{"compound": "Zn5Si2O8(O2)", "space_group": "C2221", "method": "LAK", "calculated excess of the least direct gap over the band gap in LAK [eV]": 0.03}